Compound	Space group	System	Functional	Remark	Result
Heusler ScPd2Sn	-	r2SCAN structure	r2SCAN + Boltzmann transport with a constant relaxation time	this method missed its lab check on Hall coefficients for a constant mean free path	ordinary low-field Hall coefficient RH at 295 K (negative for electrons) 3.63 ×10⁻¹⁰ m³/C
monoclinic Pb2P3O10	#8	r2SCAN structure, axes c < a < b	HSE06 + Boltzmann transport with a constant mean free path	the same calculation in r2SCAN missed its lab check; a component's sign depends on the scattering that is assumed; so anisotropic that a polycrystal's value can lie far from the mean	direction-averaged initial slope dρ_H/dB of the ordinary Hall resistivity at 295 K (negative if electron-like) 2.66 ×10⁻¹⁰ m³/C